First-principles data

* [Zr(C5H7O2)2(H2O)4]²⁺(aq), square antiprismatic, singlet, ligand bound by 4 carbonyl O; ligand, in any protonation state: acetylacetonate: B3LYP-D4/C-PCM with no outer waters shortest bond length from Zr to the ligand's carbonyl O 2.122 Å, longest bond length from Zr to the ligand's carbonyl O 2.135 Å, shortest Zr–Ow bond distance 2.299 Å, largest Zr–Ow bond distance 2.336 Å